Compound	Symmetry	Case	Method	Result	expt.
HfZnGa	P6$_{3}$/mmc	-	DFT (r2SCAN)	crystallographic density D$_{x}$ 10.47 g/cm^3; mean NN distance 2.610 Å; cell parameter a 4.248 Å; c-axis length 6.364 Å; average Hf-site bond length (14 nearest neighbors) 2.960 Å	-
Sc₄AsTeSeS	Imma	100% unlike-species pairs, Imma ordering	DFT (r2SCAN)	crystallographic density D$_{x}$ 4.916 g/cm^3; mean NN distance 2.661 Å; cell parameter a 7.725 Å; b lattice parameter 11.01 Å; c-axis length 7.837 Å	-
Cs6BiSbS6	R3m	-	DFT (r2SCAN)	crystallographic density D$_{x}$ 4.053 g/cm^3; mean NN distance 2.894 Å; cell parameter a 11.44 Å; c-axis length 14.32 Å; average S-site bond length (first coordination sphere) 2.479 Å	-
Mg$_{2}$Ge$_{5}$ZnO$_{8}$	P4mm	-	rev-vdW-DF2	crystallographic density D$_{x}$ 4.420 g/cm^3; mean NN distance 2.048 Å; cell parameter a 3.786 Å; c-axis length 15.86 Å; average Ge-site bond length (4 nearest neighbors) 2.130 Å	-
Sc$_{2}$NbMo$_{3}$	R$\bar{3}$m	-	DFT (r2SCAN)	crystallographic density D$_{x}$ 6.984 g/cm^3; mean NN distance 2.848 Å; cell parameter a 5.371 Å; c-axis length 13.44 Å; average Sc-site bond length (16 nearest neighbors) 3.207 Å	-
UNi$_{4}$Zn	F$\bar{4}$3m	+0.8% biaxial strain in the (001) plane	DFT (r2SCAN)	crystallographic density D$_{x}$ 11.34 g/cm^3; mean NN distance 2.514 Å; smallest first-neighbour distance of nickel 2.372 Å; first-shell Ni bond distance (max.) 2.444 Å; perpendicular strain ε$_{⊥}$ along the (001) normal -0.921 %	-
V$_{2}$N (divanadium nitride)	P4$_{2}$/mnm	-	DFT (r2SCAN)	crystallographic density D$_{x}$ 6.079 g/cm^3; mean NN distance 1.948 Å; cell parameter a 4.707 Å; c-axis length 2.857 Å; average V-site bond length (3 nearest neighbors) 1.974 Å	V2N (P-31m): density = 5.99 g/cm³
Cu$_{2}$ZnIn$_{2}$Se$_{5}$	Cm	-	DFT (r2SCAN)	crystallographic density D$_{x}$ 5.602 g/cm^3; mean NN distance 2.454 Å; cell parameter a 21.27 Å; b lattice parameter 4.104 Å; c-axis length 5.762 Å; cell angle beta (conventional cell) 105.7 degrees	-